DFT results

Hf7TaC8 in No. 225 | r2SCAN meta-GGA | crystallographic density Dx: 12.90 g/cm3 | formation energy with respect to competing phases: -1 meV per atom | energy of cohesion: 8.15 eV/atom | DOS at EF: 0.14 per eV per atom